Calculated properties

formula, case, functional, remark, result
thermally activated ALD of rhodium on Rh(111) with [RhCp(η4-butadiene)] in the first half-cycle and NH3 in the second, "doses: 10 Pa for 2 s then 100 Pa for 10 s, with 5 s purges", a mean-field microkinetic model on RPBE//rev-vdW-DF2 (worse than guessing on published processes), "this model missed its lab check; the precursor already loosens a ligand as it lands; the model has no sink for the precursor's carbon, so any that stays limits growth; no growth of Rh, with solid C favoured; that may be false, as this functional puts deposition too far uphill", net Rh growth per cycle (100 °C) 0.00 atoms/nm²; net Rh growth per cycle (200 °C) 0.00 atoms/nm²; net Rh growth per cycle (300 °C) 0.00 atoms/nm²; net Rh growth per cycle (400 °C) 0.00 atoms/nm²
"thermal ALD of RhSi on Si-terminated MnP-type RhSi(011) (axes b < a < c) from [RhCl(PF3)2]2, then SiH4, then H2", "doses: 10 Pa for 2 s then 100 Pa for 10 s then 100 Pa for 10 s, with 5 s purges", a mean-field microkinetic model on optB88-vdW//rev-vdW-DF2 (worse than guessing on published processes), "this model missed its lab check; growth from the precursor alone may be false; some by-products' volatility is assumed; saturation is unsure, as dense layers rebuild the surface; unlimited, CVD-like growth from an endless supply of gas; the amount may depend on the film's assumed reach", net Rh growth per cycle (400 °C) 35 atoms/nm²; net Si growth per cycle (400 °C) 47 atoms/nm²